DFT results

HfTi2VSe8, nanosheet by PBEsol -> N(E) within ~0.4 eV of E_F 0.409 states/eV per atom, spin polarization near E_F 40.50 %, largest local spin magnetic moment μ_spin 1.044 μ_B
LaPtSi2 (Cmcm) by AM05 -> N(E) within ~0.4 eV of E_F 0.371 states/eV per atom
ScSbSeTe2 (C2/m, No. 12), neutral missing Se atom (next to 6 Sc), 30-atom cell by HSE06+D3(BJ) -> N(E) within ~0.4 eV of E_F 0.160 states/eV per atom
HfZr19Ga12O4 (Amm2, No. 38) by PBEsol -> N(E) within ~0.4 eV of E_F 0.618 states/eV per atom
La2Pd4Ga3Si (C222, No. 21) by r2SCAN+rVV10 -> N(E) within ~0.4 eV of E_F 0.549 states/eV per atom
Sc4Au3Sn (R-3m), Zn substituting for Sn, 1 in 4 by optB88-vdW -> N(E) within ~0.4 eV of E_F 0.863 states/eV per atom
ordered V3Sn0.25Ge0.75 (Pmmm, No. 47), substitutional As on the Ge site (site 2 of 2), 1 in 6 by r2SCAN+D3(BJ) -> N(E) within ~0.4 eV of E_F 1.105 states/eV per atom
BaPtIn3 (P4/nmm, No. 129), neutral missing Pt atom, 30-atom cell by PBEsol -> N(E) within ~0.4 eV of E_F 0.509 states/eV per atom
Mg2RuPt9 (P4/mmm), neutral Pt vacancy (site 3 of 4), 24-atom cell by OFR2 -> N(E) within ~0.4 eV of E_F 0.965 states/eV per atom
Ti2CuSn (P4/mmm), neutral Ti-on-Sn antisite, 32-atom cell by PBEsol -> N(E) within ~0.4 eV of E_F 1.089 states/eV per atom
Nb3Ir (Pm-3n) by WC -> N(E) within ~0.4 eV of E_F 0.777 states/eV per atom
Co5Al4Ge (P4/mmm, No. 123), substitutional Au on the Co site (site 2 of 3), 1 in 20 by r²SCAN (remark: doubtful) -> N(E) within ~0.4 eV of E_F 0.315 states/eV per atom, spin polarization near E_F 35.46 %, cell spin magnetic moment 8.541 μ_B, largest local spin magnetic moment μ_spin 0.907 μ_B
Ti2PS2 (R-3m, No. 166), substitutional Hf on the Ti site, 1 in 14 by HSE06+D3(BJ) -> N(E) within ~0.4 eV of E_F 0.321 states/eV per atom
TiTa3Nb2Ge3 (R3, No. 146) by PBEsol -> N(E) within ~0.4 eV of E_F 0.574 states/eV per atom, elastic stiffness c11 179.0 GPa, elastic stiffness c12 138.2 GPa, elastic stiffness c13 147.9 GPa, elastic stiffness c33 235.5 GPa, elastic stiffness c44 59.55 GPa
ordered Mg0.2Zn0.8Rh (P4/mmm, No. 123), substitutional Ga on the Zn site (site 2 of 2), 1 in 16 by PBEsol (remark: doubtful: the average over energy may be far from the value at the Fermi level itself, and can even change the other way) -> N(E) within ~0.4 eV of E_F 0.799 states/eV per atom
face-centered cubic cobalt metal, substitutional Hf, 3.7% Hf by LDA (VWN) -> N(E) within ~0.4 eV of E_F 1.234 states/eV per atom, spin polarization near E_F -58.39 %, cell spin magnetic moment 39.23 μ_B, largest local spin magnetic moment μ_spin 1.673 μ_B
TaPd9In2 (I4/mmm, No. 139) by PBEsol -> N(E) within ~0.4 eV of E_F 0.428 states/eV per atom
HfNb4C3 (P63/mmc, No. 194), substitutional Zr on the Hf site, 25% Zr by rev-vdW-DF2 -> N(E) within ~0.4 eV of E_F 0.573 states/eV per atom
PtPd5As (P4/mmm, No. 123), substitutional Ga on the As site, 1 in 4 by r2SCAN+SOC -> N(E) within ~0.4 eV of E_F 0.736 states/eV per atom
MgRu2Ge2 (I4/mmm, No. 139) by r2SCAN+rVV10 -> N(E) within ~0.4 eV of E_F 0.343 states/eV per atom
TaTi2Sn2Se10 (P3m1, No. 156), substitutional P on the Se site (site 9 of 10), 1 in 30 by HSE06+D3(BJ) -> N(E) within ~0.4 eV of E_F 0.222 states/eV per atom
TiMo2TaSe8 (Pmm2, No. 25), substitutional Bi on the Mo site (site 2 of 2), 1 in 8 by r²SCAN -> N(E) within ~0.4 eV of E_F 0.445 states/eV per atom
TaNi2Ge3 (P4/mmm, No. 123) by r²SCAN -> N(E) within ~0.4 eV of E_F 0.586 states/eV per atom
ordered Ta0.5Nb0.5Ru3 (I4/mmm, No. 139) by PBEsol -> N(E) within ~0.4 eV of E_F 1.107 states/eV per atom